formula & system & functional & remark & principal ⁶⁹Ga hyperfine value (smallest in size) [MHz] & principal ⁶⁹Ga hyperfine value (middle in size) [MHz] & principal ⁶⁹Ga hyperfine value (largest in size) [MHz] \\
\hline
gallium mononitride (GaN) & Ti$_\text{Ga}$, charge 0, spin 1/2, about Cs symmetry, nucleus: Ga with 4 N at 1.93 to 1.95 Å, 3.23 Å from the atom with the most spin, mean of 2 alike & HSE06 & the isotropic part lacks core polarization & 58.0 & 58.5 & 65.2 \\